Al2InMg2 [P2/m, No. 10]
functional: PET-MAD-S 1.6 (machine-learned potential)
remark: without LO-TO splitting
top zone-centre optical mode: 327 cm^-1

Ga6N2P3As [P3m1], +1.5% shear strain between [1-100] and [0001]
functional: DFT-HSE06
calculated energy band gap: 0.00 eV

SnCdPbTe3 [P3m1, No. 156], (0001) plane strained biaxially by +1.2%
functional: vdW-DF3-opt2
calculated energy band gap: 0.00 eV

Ag2BeSiS4 [P1, No. 1]
functional: PET-OMAD-S (machine-learned potential)
heat of formation: -0.54 eV atom⁻¹

RhCrCoSe4 [Cm, No. 8], two-up, one-down spin sequence
functional: MS-B86bl
maximum atom-resolved spin moment: 2.934 μ_B

ZrHf2SeTe5 [P3m1, No. 156]
functional: rev-vdW-DF2
volume per atom: 29.0 A^3/atom

Ta2La2C3 [C2/m, No. 12]
functional: optPBE-vdW
calculated energy band gap: 0.00 eV

Ge4Sb2S7 [R-3m, No. 166], uniaxially strained by -3% along [1-100]
functional: r2SCAN+rVV10
remark: doubtful: the gap is so narrow that the bands may be inverted
conduction-band effective mass: 0.22 m_0

MnPtSeS3 [Cm]
functional: rev-vdW-DF2
average distance from the Pt site to its 6 nearest neighbors: 2.423 Å

hcp Ta [P63/mmc, No. 194]
functional: DFT (LDA)
remark: doubtful
average Fermi velocity: 4.928 10⁵ m/s

In5N2P2Sb [I-4m2]
functional: DFT-HSE06
density of electronic states g(E) within roughly 0.2 eV on either side of the Fermi level: 0.141 states/eV per atom

Zr6B3N2 [C2/m, No. 12]
functional: MACE-MPA-0 (machine-learned potential)
lowest optical phonon frequency at Γ (imaginary shown as negative): 135.2 cm^-1

Pd7Hf [Fm-3m, No. 225], under 6 GPa
functional: DFT-PBEsol
volume per atom: 14.6 A^3/atom

CdZn5STe3Se2 [Pm], on the lattice of MgZn5STe3Se2
functional: DFT-HSE06
calculated minimum vertical band gap: 1.689 eV

Zr4C2TeSe [P-6m2, No. 187]
functional: DFT-PBEsol
lowest optical phonon frequency at Γ (imaginary shown as negative): 97.59 cm^-1

PbZnCu2Te4 [Aem2, No. 39]
functional: DFT-PBEsol
volume per atom: 28.7 A^3/atom